compound, space group, system, functional, remark, result
InF3 (01-12), -, "reaction In* + 3 F* + DME(g) → In vacancy + InF3(DME)(g) (DME = 1,2-dimethoxyethane) at a top In atom (originally bonded to 6 F), cell area 1.17 nm²", rev-vdW-DF2//r²SCAN+rVV10, not checked against measurements, total reaction energy per atom removed 2.82 eV
O vacancy in the vicinity of the a-HfO2/a-La2O3 interface, -, "4.5 Å deep in amorphous La2O3 measured from interface 2, site bonded to 4 La atoms, Fermi level at its own VBM, O2 molecules as reservoir", r2SCAN meta-GGA, one site in one model; not checked against measurements, formation energy for a defect charge of +1 3.47 eV
AlHF/D0_23-ZrAl3(110) (Al-terminated), -, -, rev-vdW-DF2, this method missed its lab check, ΔE_f vs. Al(s) and HF(g) -2.08 eV
CoF2 (110), -, "reaction Co* + 2 F* + Sn(acac)2(g) → Co vacancy + CoF(acac)(g) + SnF(acac)(g) at a top Co atom (originally bonded to 5 F), cell area 1.25 nm²", RPBE//r²SCAN+rVV10, r2SCAN+rVV10 missed its lab check on which materials etch; its electronic state is in doubt, total reaction energy per atom removed 0.75 eV
Si (silicon), -, "pair made of a substitutional S atom and a substitutional Te atom (SSi–TeSi), total magnetization (μB): 1 for q = +1, 0 for q = 0", HISS, depends on the cell's size, generalised configuration coordinate offset ΔQ between the +1 and 0 charge states 0.42 amu^½ Å; ΔR_max between charge states +1 and 0 0.03 Å
amorphous In-Ga-Zn oxide (In:Ga:Zn = 5:1:3), -, "O atom (bonded to 4 In; 2.78 Å from the defect) (the lower in coupling of 2 such) at an O vacancy (charge 0; the missing O was bonded to 4 In; nearest metals In at 1.8 Å, In at 1.9 Å, In at 1.9 Å, In at 3.6 Å and In at 3.7 Å)", HSE06 on r²SCAN geometries, such values missed their lab check; a learned potential made the glass, ¹⁷O quadrupole coupling constant (C_Q) -2.78 MHz
CuAl2 (copper dialuminide), "I4/mcm, #140", "unsupported 0.8-nm-thick nanosheet with (100) faces, made, ordered hydrogen adsorption at 3.5 atoms/nm² on the upper face of a slab of 8 atomic planes, each side ending in Al initially 1.09 Å from the Al plane beneath, conduction along [010] at 300 K", PBEsol on rescaled r²SCAN geometries, not checked against measurements, ballistic Landauer conductance per width 7.63 G₀/nm; ballistic Landauer conductance per cross-sectional area G/A 0.737 ×10¹⁵ S/m²; specific ballistic conductance (G/A) divided by its bulk value 0.773; conductivity normalised by its bulk value at the same constant τ 0.593; fraction of the adsorbate-free film's ballistic conductance along the same lattice direction 0.967
θ-TaN(0001) terminated by a full layer of NH at the sites of the next N layer, -, "reaction N-Ta(NtBu)(NEt2)2* + H → N-Ta(NtBu)(NEt2)* + HNEt2 (ligand's removal by a hydrogen atom; following N-H* + Ta(NtBu)(NEt2)3 → N-Ta(NtBu)(NEt2)2* + HNEt2; the grafted Ta is bonded to one N of the surface), surface supercell of 0.89 nm²", r²SCAN+rVV10, its electronic state is in doubt, "ΔZPE of the transition state relative to the separated reactants 0.15 eV; ΔE_ZPE of adsorption, prior to reaction 0.20 eV; change in the reaction energy on including ZPE, for separated reactants going to separated products 0.30 eV"
PdSi, Pnma, "free-standing 0.99 nm diameter [010] nanowire, 18 atoms per repeat, as Pd9Si9", PBEsol on rescaled r²SCAN geometries, -, density of states at the Fermi level 0.333 states/(eV atom)
an O vacancy near the interface of amorphous La2O3 on amorphous SiO2, -, "4.0 Å into the amorphous La2O3 from interface 2, at a site bonded to 4 La, Fermi level at the VBM of amorphous La2O3, against O2 molecules", r2SCAN meta-GGA, one site in one model; the defect moves or rebonds away from this site; not converged with the cell's size; a lower structure may be missing; not checked against measurements, formation energy for a defect charge of +2 1.02 eV
clean AlN(11-20), -, "reaction Ga(C2H5)3(g) → Ga(C2H5)2* + C2H5* (dissociative adsorption; Ga(C2H5)2 goes to the N atom and C2H5 to the Al atom) at two bonded surface atoms (bare Al and bare N), 1.07 nm² cell", transition-state theory on HSE06-D3(BJ)//r²SCAN+rVV10, r2SCAN+rVV10 missed its lab check on barriers; a lower path may exist, "log10 surface reaction rate constant (s⁻¹, from the adsorbed state, 1100 °C) 11.2; log10 surface reaction rate constant (s⁻¹, from the adsorbed state, 1350 °C) 11.5; log10 surface reaction rate constant (s⁻¹, from the adsorbed state, 1600 °C) 11.7"
In-Ga-O in the amorphous phase (In:Ga at. ratio 1:2), -, "In atom (bonded to 6 O; 3.06 Å from the defect) at interstitial H (charge -1; as a hydroxyl; nearest metals Ga at 2.5 Å, In at 2.7 Å, Ga at 2.8 Å, Ga at 3.0 Å and In at 3.1 Å)", LAK on r²SCAN geometries, "such values missed their lab check, which had only other elements; a learned potential made the glass; metals trap two of the electrons, and in HSE06 such forms are almost never as stable as charge +1; the sign means little, as η is near 1", ¹¹⁵In nuclear quadrupole coupling constant (C_Q) 108 MHz
alpha-quartz SiO2, P3221, "Sn on Si's site next to a vacancy of Si, net spin 0 μB at charge -2 and 1 μB at charge -3", DD-r²SCAN, "the same atoms are lower as another defect; a lower electronic state was found; it has rearranged away from the named sites; one charge is never the lowest (negative U); an unsure charge correction; one vibration describes it poorly; such barriers missed their lab check, and real ones can be far lower", "classical e⁻ capture barrier (CCD curve crossing, q_initial = -2) 1.00 eV"
porous organosilicate glass (SiCOH) with a CH3:Si ratio of 2:3 (Si27C18O45H54 model), -, "reaction Si-O + H2S → Si-SH + H-O of one molecule with one Si-O bond, for one 1.61 Å Si–O bond chosen for its low-energy transition state, attacked Si coordinated by 4 O, leaving O by 2 Si, Si–O–Si angle 146°", PBE0-D3(BJ) on r²SCAN+rVV10 geometries, not checked against measurements; the glass is a bond-switching model, initial-state energy (molecule next to the bond) referenced to the free gas and the bare glass -0.42 eV
HF2⁻-induced splitting of Ge(OH)F2-SiH3 (SiGe model cluster) at its Ge–Si bond under aqueous conditions, -, "explicit solvation by 3 further H2O, 1 mol dm⁻³ etchant, by an associative mechanism", r²SCAN-D4/SMD//B3LYP-D4, this method missed its lab check; ωB97M-V's barriers for Ge and SiGe are far above those from measured etch rates, "ΔG‡ at 25 °C (maximum rise in G from the reactants or any prior on- or off-path minimum) 129.8 kJ/mol; log₁₀(k_TST/s⁻¹) per bond (25 °C, [etchant] = 1 M) -10.0"
rutile stannic oxide, -, "Mo on the Sn site (MoSn), charge +1, spin 1/2, about D2h symmetry, nucleus: O with 3 Sn at 2.05 to 2.08 Å, 3.8 Å from the atom with the most spin, mean of 4 alike", PBEsol on HSE06 geometries, -, isotropic ¹⁷O HFCC -19.5 MHz; electron–nuclear dipolar coupling constant T for ¹⁷O (A∥ = A_iso + 2T) -1.05 MHz; ¹⁷O NQCC 6.63 MHz; net unpaired spin inside the atomic Voronoi polyhedron 0.009 electrons
a-La2Si2O7, -, "one N2 molecule, site of lowest insertion energy in one supercell, nearest atom of the unperturbed glass 2.28 Å from its center, tightest contact N–O 2.63 Å", rev-vdW-DF2 on r²SCAN+rVV10 geometries, not checked against measurements; a learned potential made the glass; bonds of the glass change, "solution energy E_sol (gas-phase reference, negative = bound) 0.32 eV"
H-terminated Ge(111) (one H per surface Ge atom), -, "etch step (*Ge)SiF3 + HF(g) + H2O(g) → *GeH + H2O(g) + SiF4(g) (HF breaking the last Si-Ge back bond, with H2O as the proton's relay), in-plane cell area of 1.25 nm²", transition-state theory on HSE06-D3(BJ)//r²SCAN+rVV10, r2SCAN+rVV10 missed its lab check on barriers; other bonds change too, log10 of the elementary-step rate constant in s⁻¹ from the adsorbed state at T = 25 °C -8.1; log10 of the elementary-step rate constant in s⁻¹ from the adsorbed state at T = 250 °C 0.0; log10 of the elementary-step rate constant in s⁻¹ from the adsorbed state at T = 600 °C 4.3
pristine (111) facet of Pd, -, "ordered monolayer of the amine C18H39N (R-NH2 → RNH2*, R = octadecyl), 1-molecule cell, 3.81 molecules/nm²", BEEF-vdW on rev-vdW-DF2 geometries, this kind of calculation missed its lab check; r2SCAN+rVV10's magnetism here may be an artefact; such changes were mostly too negative, work function shift relative to the uncoated surface -2.64 eV
reaction EtCpH* → (EtCp)* + H* on Si-terminated NiSi2(111) precovered with 13.0 Si per nm², -, "1.15 nm² cell, EtCpH: 1-ethylcyclopentadiene", harmonic transition-state theory on RPBE//rev-vdW-DF2, "the surface itself rearranges; the barrier may be too high, as the path starts above the reactants' lowest state", "log10(k_1/s⁻¹), forward step, T = 200 °C 3.2; log10(k_1/s⁻¹), forward step, T = 300 °C 5.2; log10(k_1/s⁻¹), forward step, T = 400 °C 6.6"
alpha-Ga2O3, R-3c, "interstitial Mg, charge +2", HSE06 hybrid DFT, -, Mg self-force constant along the softest principal axis 14.1 eV/Å²; Mg self-force constant in the principal direction of intermediate stiffness 14.1 eV/Å²; largest eigenvalue of the on-site force-constant matrix of Mg 28.1 eV/Å²
ordered Hf0.5Zr0.5O2, "Pc, #7", "S on the O site (SO), polar orthorhombic phase, Hf and Zr in alternate (001) planes, charge -1, spin 1/2, on the O site with 1 Hf and 2 Zr at a mean 2.11 Å, about C1 symmetry, nucleus: Zr with 7 O at 2.01 to 2.34 Å, 3.83 Å from the atom with the most spin", HSE06 hybrid DFT, "hardly checked against measurements for such a metal; the orbital term is left out, and may be large; the isotropic part lacks core polarization", ⁹¹Zr anisotropic hyperfine coupling constant b (A∥ = a + 2b) 0.76 MHz
gaseous Mn(OH)(Me-amd)⁺, -, "quintet, cation of: (N,N'-dimethylacetamidinato)(hydroxo)manganese", ωB97X-D3(BJ), -, internuclear separation R(Mn–O) 1.731 Å; shortest Mn–N bond length (central atom to ligand) 1.881 Å; max. central atom-ligand distance d(Mn-N) 1.939 Å; θ_N-Mn-N 69 degrees; N-Mn-O bond angle (min.) 125 degrees; largest N–Mn–O bond angle 165 degrees
an extra Rh atom in amorphous TeO2, -, "charge +1, mean over cells", HSE06 on r²SCAN geometries, not checked against measurements; a learned potential made the glass; a lower path may be missing, "migration energy barrier to a distance of 10 Å, referenced to the lowest site 2.54 eV"